{"formula": "GeTa2Te6", "sg": "P-1", "case": "no spin", "xc": "r2SCAN+rVV10", "energy of formation [eV/atom]": -0.31}